Computed values

* NbWSn2S8 in Cm: LDA calculated electronic band gap 0.00 eV
* WS2 in Pmn21: PBE+D3(BJ) calculated electronic band gap 0.00 eV [measured: WS2 (P63/mmc): band gap = 1.4 eV (indirect, bulk)]
* In2AlGaP3As in Amm2: GW (G0W0 from PBEsol) calculated electronic band gap 1.35 eV
* InScO3 in R3c, (11-20) face, 10.9 Å film: r²SCAN calculated electronic band gap 2.59 eV
* In2SeS in R3m: SCAN calculated electronic band gap 0.79 eV
* SnSiO4 in Cmmm: HSE06 calculated electronic band gap 4.07 eV
* LaAuGe in P63mc: PBEsol calculated electronic band gap 0.00 eV
* TlAlPAs in P3m1, (11-20) face, 8.2 Å film: GLLB-SC calculated electronic band gap 2.07 eV
* InGaP2 in Pmn21, (100) face, 6.0 Å film: LDA calculated electronic band gap 1.05 eV [measured: bulk InGaP2 (phase not stated): band gap = 1.86 eV (lattice-matched to GaAs; varies with ordering)]
* CoAl2 in P-3m1, (11-20) face, 6.9 Å film: BLYP calculated electronic band gap 0.00 eV
* ScAlPAs in Pmn21, (100) face, 8.2 Å film: PBEsol (remark: doubtful: the cells may differ in a second way, such as a distortion that only some of them made, so their differences needn't come from the stated change) calculated electronic band gap 0.68 eV
* rock salt KCl in Fm-3m, (001) face, 15.6 Å film: PBE0@PBE calculated electronic band gap 7.05 eV [measured: bulk KCl (Fm-3m): band gap = 8.68 eV (from Wannier series limit, n=1 and 2 lines, optical exciton series)]
* MgCdSSe in P3m1, (11-20) face, 6.3 Å film: HSE06@PBE calculated electronic band gap 3.31 eV
* PtTe, film, in (10-10) orientation,, about 7 Å thick, with Se for the outermost Te: SCAN calculated electronic band gap 0.00 eV
* Li5NCl2 in R-3m, (11-20) face, 9.0 Å film: HSE06 calculated electronic band gap 2.52 eV
* Cs2TiCl4Br2 in Imm2: HSE06 calculated electronic band gap 2.80 eV